{"compound": "kutnahorite (CaMn(CO3)2)", "system": "(01-12) surface plane, terminated by a half layer of O, with a half layer of C2O2, a half layer of O and CaMn beneath, from the bulk band edges", "method": "r2SCAN+U", "ionisation energy [eV]": 6.6}
{"compound": "Pb2TeBr2", "space_group": "P-3m1", "method": "r2SCAN+rVV10", "layer thickness between outermost atomic planes [Å]": 7.12, "monolayer strain on release from the crystal [%]": -0.9, "interlayer spacing in the crystal [Å]": 9.79, "closest interlayer contact distance [Å]": 3.83}
{"compound": "orthorhombic Al2Mo3O12", "system": "N_O, site 8d at 0.02 0.18 0.42", "method": "HSE06", "charge-state transition level (+3/+2) referenced to the VBM [eV]": 0.43, "charge-state transition level (+3/+2) under the CBM [eV]": 4.85, "charge-state transition level (0/-1) referenced to the VBM [eV]": 2.32, "charge-state transition level (0/-1) under the CBM [eV]": 2.96}
{"compound": "hexagonal BaFeO3(0001)", "system": "terminated by a half layer of Fe, with 3 O beneath", "method": "r2SCAN", "E_vac − E_F [eV]": 3.4}
{"compound": "Sr5Ga6O14", "space_group": "P21/c", "system": "La on Sr's site, site 4e at 0.41 0.75 0.0", "method": "r2SCAN with HSE06 band edges", "charge-state transition level (+1/0) referenced to the VBM [eV]": 4.72, "charge-state transition level (+1/0) under the CBM [eV]": 0.04, "charge-state transition level (0/-1) referenced to the VBM [eV]": 4.75, "charge-state transition level (0/-1) under the CBM [eV]": 0.01}
{"compound": "SrZnPF(1 0 1)", "space_group": "No. 129", "system": "Sr-terminated, with ZnF beneath, from the bulk band edges", "method": "HSE06", "ionisation energy [eV]": 2.9}
{"compound": "Cu2ZnSnSe2S2", "space_group": "Fmm2", "system": "(100) surface, ending in ZnSnSe2 over Cu2S2, from the bulk band edges", "method": "HSE06", "conduction band minimum below the vacuum level [eV]": 4.8}
{"compound": "InAlSb2", "space_group": "No. 160", "system": "Mg_Al", "method": "r2SCAN+rVV10 with HSE06 band edges", "charge-state transition level (0/-1) referenced to the VBM [eV]": 0.03, "charge-state transition level (0/-1) under the CBM [eV]": 1.13}